Calculated properties

With r2SCAN meta-GGA, we obtain for PtPdF6 in P21/c, no. 14 a C46 of -2.2 GPa. Calculations on MoScMg2O6 in P1, no. 1 with r2SCAN+U yield a C44 of 87.1 GPa, a C55 of 80.8 GPa, a C66 of 87.7 GPa, a C14 of 2.6 GPa, a C15 of -11.3 GPa and a C16 of 3.7 GPa. Calculations on Sc2HfTiAs4 in P2/m with r2SCAN meta-GGA yield a C11 of 185 GPa, a C12 of 45.7 GPa, a C13 of 67.7 GPa, a C22 of 193 GPa, a C23 of 68.5 GPa and a C33 of 173 GPa. Calculations on La4Pd3Au5 in Pm with r2SCAN meta-GGA yield a C46 of 1.2 GPa.